First-principles data

## Gd₂Pd₁₁Tl₃ intermetallic in Pmmm, #47
r²SCAN results
magnetic moment per atom: 0.89 Bohr magnetons per atom

## Tl3BSe3 in P21/m
DD-RSH-CAM with spin-orbit coupling results
calculated Eg^dir − Eg (DD-RSH-CAM): 0.16 eV

## thallium copper iron chloride Tl₂CuFeCl₆ in Fm3̄m, #225
r²SCAN+U+rVV10 results
magnetic moment per atom: 0.00 Bohr magnetons per atom

## RaLaCoTiO6 in R-3
r²SCAN+U results
cell volume per atom: 12.6 A^3/atom

## MgZrCu2 in Fm-3m
r²SCAN results
formation energy per atom: -0.18 eV/atom

## BaSrMn3As4 in Imm2
r²SCAN results
calculated minimum vertical gap between the valence and conduction bands: 0.41 eV

## Gd₂Ni₂Al intermetallic in Immm, #71
r²SCAN results
remark: the magnetic order is undecided
magnetic moment per atom: 0.00 Bohr magnetons per atom

## rubidium telluride Rb₂Te₇ in R3̄, #148
r²SCAN+rVV10 results
density: 4.96 g/cm3
E_compound − E_competing phases: 91 meV atom⁻¹
energy of cohesion: 2.54 eV/atom